Simulation summary

## Cl1 I1 Th1 (P21/m)
r²SCAN+rVV10 results
E_exf per unit area: 13.9 meV Å⁻²
E_exfol/atom: 56 meV atom⁻¹
exfoliation energy relative to a lower-energy bulk stacking: 16.3 meV Å⁻²
monolayer DOS at EF: 0.46 per eV per atom
monolayer WF: 4.47 eV

## Br1 I1 Zr1 (P21/m)
r²SCAN+rVV10 results
E_exf per unit area: 15.5 meV Å⁻²
E_exfol/atom: 63 meV atom⁻¹
exfoliation energy relative to a lower-energy bulk stacking: 15.7 meV Å⁻²

## Ta1 Te6 Ti2 (C2/m)
r²SCAN+rVV10 results
E_exf per unit area: 22.8 meV Å⁻²
E_exfol/atom: 93 meV atom⁻¹
monolayer DOS at EF: 0.48 per eV per atom
monolayer WF: 4.74 eV
monolayer thickness t (top to bottom atomic plane): 3.51 angstrom

## Mn2 Se3 Te1 (P-3m1)
r²SCAN+rVV10 results
E_exf per unit area: 22.6 meV Å⁻²
E_exfol/atom: 87 meV atom⁻¹
monolayer DOS at EF: 0.31 per eV per atom
monolayer WF: 5.05 eV
net magnetic moment of the monolayer: 6.03 μB per formula unit